First-principles data

compound & symmetry & theory & energy of formation [eV per atom] \\
\hline
ScCo2Ni2InSn2 & P-4m2 & r2SCAN & -0.16 \\